Simulation summary

* orthorhombic TiIr2(100) slab (space group Cmmm), 7.7 Å film: r2SCAN-L density of states within about 0.2 eV of the Fermi energy 0.882 states/eV per atom